DFT results

formula; space group; functional; volume [Å³/atom]
MgCdSn2F12; I4/mmm; GAM; 19